Computed values

compound  space group  system  theory  remark  relaxation volume at charge +2, Fermi level at the top of the valence band [Å3]  defect relaxation volume in charge state +2 at EF = E_CBM [Å3]  change in formation energy per unit tensile biaxial strain in the (001) plane for charge state +2 with the Fermi level at the valence band maximum [meV/%]  formation energy strain slope, uniaxial tension ∥ [110], q = +2, EF − E_VBM = 0 [meV/%]
3C-SiC  F-43m  W on Si's site, in its lowest form at each charge  HSE06  not checked against measurements  5.5  4.7  -106  -56